crystal	symmetry	method	result
PbSnSe3 (lead tin selenide)	Pnma, #62	r2SCAN+rVV10	mass density 6.96 g/cm^3; E_compound − E_competing phases 6 meV per atom; cohesive energy (E_coh) 3.46 eV per atom
Zn2Nb2Te5 (zinc niobium telluride)	P1, #1	r2SCAN+rVV10	mass density 6.62 g/cm^3; E_compound − E_competing phases 75 meV per atom; cohesive energy (E_coh) 3.74 eV per atom; density of states at the Fermi level 0.26 per eV per atom